MN12-SX gives Sb2O3 (P21/m) a theoretical smallest direct gap of 3.996 eV. When Sb2O3 (orthorhombic, Pccn) is measured, the optical gap is 3.3 eV.
evGW0@r2SCAN gives ordered Mg0.5Zn0.5S0.5Se0.5 (Pm) a theoretical smallest direct gap of 3.816 eV.
PBEsol+D3(BJ) predicts that C10H8N2S2 (P21/c) (at 1.5 GPa) has a theoretical smallest direct gap of 2.905 eV.
GGA-PBEsol predicts that NaAgZnSnS4 (I-4) (+1% biaxial strain in the (100) plane) has a theoretical smallest direct gap of 0.801 eV.